Calculated properties

rhombohedral sodium silver antimonide (Na$_3$Ag$_3$Sb$_2$) in R$\bar{3}$m, rhombohedral by HSE (remark: without LO-TO splitting) => highest-frequency Γ mode without LO–TO splitting 215 cm⁻¹
orthorhombic intermetallic Ta$_3$Nb$_5$Au$_2$ in Amm2, orthorhombic, at p = 8 GPa by GGA-PBEsol => density of states within about 0.2 eV of the Fermi energy 0.865 states/eV per atom
Al3BP3As in Pmm2 by r²SCAN (remark: without LO-TO splitting) => highest-frequency Γ mode without LO–TO splitting 636 cm⁻¹
cubic intermetallic Zr$_6$AgIn in Pm$\bar{3}$, cubic by GGA-PBEsol => B$_0$ 110 GPa
rhombohedral lithium bismuth telluride (LiBiTe$_2$) in R$\bar{3}$m, rhombohedral by GGA-PBEsol => B$_0$ 34 GPa
Nb4C3 in C2/m by r2SCAN+SOC => density of states within about 0.2 eV of the Fermi energy 0.386 states/eV per atom
8H-SiC in P6$_3$mc, hexagonal, at p = 2.5 GPa by HSE06+BSE => 589 nm refractive index with excitonic contributions included 2.717 [expt.: SiC (phase not stated) at ambient pressure: refractive index 2.65 (visible)]
hexagonal titanium oxide (TiO) in P$\bar{6}$2m, hexagonal by PET-OMat-S (machine-learned potential) (remark: without LO-TO splitting) => highest-frequency Γ mode without LO–TO splitting 585 cm⁻¹